Calculated properties

* Hg$_{3}$W$_{10}$Si$_{16}$ [I4/mmm]: r2SCAN+rVV10 formation energy -0.19 eV/atom
* Pt$_{8}$K$_{2}$Ge [Amm2]: PBEsol average volume per atom 18.6 Å3/atom
* Nb$_{6}$Sr$_{2}$BaF$_{20}$ [P2$_{1}$/m]: DD-r2SCANH with spin-orbit coupling theoretical band gap E$_{g}$ 3.45 eV
* CuPN$_{2}$(112) surface [I$\bar{4}$2d]: r2SCAN (remark: may be polar) surface formation energy 1.63 J m⁻²
* GeO$_{2}$ (germanium oxide) [I$\bar{4}$3m]: HSE06 formation energy -1.67 eV/atom [experimental value: GeO2 (amorphous): formation enthalpy = -128.3 kcal/mol (298 K, glass)]
* CoVO3 [P-1]: r2SCAN+U η$_{OER}$ 0.68 V, ΔG(OH* → O*) 1.91 eV, OH adsorption free energy 0.41 eV, unsigned offset of the step free energy ΔG(OH → O) from 1.6 eV 0.31 eV
* YSb$_{3}$S$_{4}$Br$_{4}$ [Pm]: r2SCAN net magnetic moment μ 0.00 μB/atom
* AlAu(100) surface [P2$_{1}$/m]: LDA workfunction 4.78 eV
* ScNbN2 [P63/mmc]: PBEsol formation energy -1.84 eV/atom
* GaSiS [R$\bar{3}$m]: r2SCAN+rVV10 net magnetic moment μ 0.00 μB/atom
* NiGe$_{2}$ (nickel digermanide) [Cmce], (110) surface plane, spin polarisation off: r2SCAN workfunction 4.69 eV
* MgPtO$_{4}$H$_{2}$ [C2/c]: r2SCAN particle elongation (Gibbs–Wulff construction) 1.28, flatness of the crystal's equilibrium form 2.79, Wulff area ratio A$_{hkl}$/A$_{total}$ for the dominant form 54 %, mean specific surface energy of the Wulff polyhedron 0.77 J m⁻², formation energy ΔE$_{f}$ for a 5 nm crystallite -1.373 eV/atom, equilibrium morphology sphericity 0.74
* WTiO$_{5}$ [P2$_{1}$]: PBEsol modulus of elasticity in shear 68 GPa, elastic modulus (E) 178 GPa
* WSnKCs$_{4}$O$_{3}$F$_{9}$(112) surface [Pm]: r2SCAN surface formation energy 0.25 J m⁻²
* ReBi$_{3}$BaNaKO$_{13}$(0001) surface [P$\bar{3}$], atoms: as cut: r2SCAN+rVV10 ionisation energy I at the semilocal level 9.07 eV, electron affinity E$_{ea}$ calculated with a semilocal XC functional 7.28 eV
* Ir$_{2}$SrP$_{2}$ [P3$_{2}$21]: r2SCAN+rVV10 modulus of elasticity in shear 60 GPa, elastic modulus (E) 159 GPa